First-principles data

Q: What does r2SCAN+rVV10 give for layered hexagonal (held flat) AlN with Sr on 12.5% of the cation sites and Ge on 12.5% of the cation sites (stress-free, one quasi-random Al36Sr6Ge6N48 cell)?
A: The average volume per cation is 21.94 Å3 and the axial ratio c/a is 1.276.

Q: What does r2SCAN+rVV10 give for La-doped antipolar orthorhombic Pbca ZrO2 with 6.25% La on the cation sites and 1.56% charge-compensating O vacancies on the O sites (clamped to the polar phase's (001) plane at +3% biaxial strain, in its own lowest orientation, one quasi-random Zr30La2O63 cell)?
A: The average volume per cation is 35.32 Å3 and the mean of the two in-plane normal stresses (positive in tension) is 9.4 GPa.

Task: estimate the r2SCAN+rVV10 result for polar orthorhombic (Pca21) Hf0.5Zr0.5O2 with Ce on 12.5% of the cation sites ((111) film at -2% biaxial strain, one quasi-random Hf14Zr14Ce4O64 cell, lowest unconstrained path found for polarization reversal in 32 formula units).
Answer: volume per cation site at the transition state 34.13 Å3 and calculated VBM–CBM gap (at the transition state) 2.47 eV

Task: estimate the r2SCAN+rVV10 result for polar orthorhombic (Pca21) Hf0.5Zr0.5O2 with C on 3.12% of the anion sites and compensating vacancies on 3.12% of the O sites (stress-free, one quasi-random Hf16Zr16C2O60 cell, lowest unconstrained path found for polarization reversal in 32 formula units).
Answer: volume per cation site at the transition state 33.84 Å3 and calculated VBM–CBM gap (at the transition state) 2.66 eV

Q: What does r2SCAN+rVV10 give for polar orthorhombic (Pca21) ZrO2 with Sc on 6.25% of the cation sites and V on 6.25% of the cation sites (stress-free, one quasi-random Zr28Sc2V2O64 cell, lowest unconstrained path found for polarization reversal in 32 formula units)?
A: The volume per cation site at the transition state is 33.91 Å3 and the calculated VBM–CBM gap (at the transition state) is 2.46 eV.

Task: estimate the r2SCAN+rVV10 result for layered hexagonal GaN co-doped with 8.33 cat% Sr and 8.33 cat% Ge, held flat (stress-free, one quasi-random Ga40Sr4Ge4N48 cell).
Answer: average volume per cation 23.30 Å3 and axial ratio c/a 1.376

Task: estimate the r2SCAN+rVV10 result for Pr-doped polar orthorhombic Hf0.5Zr0.5O2 (Pca2₁) with Pr on 6.25% of cation sites and charge-compensating vacancies on 1.56% of O sites (stress-free, one quasi-random Hf15Zr15Pr2O63 cell, uniform polarization reversal with oxygen crossing the cation planes, through Pbcm) (remark: 4f levels left out).
Answer: volume per cation site at the transition state 33.40 Å3 and calculated VBM–CBM gap (at the transition state) 3.95 eV

Q: What does r2SCAN+rVV10 give for polar orthorhombic HfO2 (Pca2₁) with N on 3.12% of anion sites, charge-compensated by vacancies on 1.56% of O sites ((111) film at 0% biaxial strain, Hf32O61N2 cell, uniform polarization reversal with the polar and spacer layers swapping roles) (remark: another path to the same state is lower)?
A: The volume per cation site at the transition state is 34.67 Å3 and the calculated VBM–CBM gap (at the transition state) is 3.70 eV.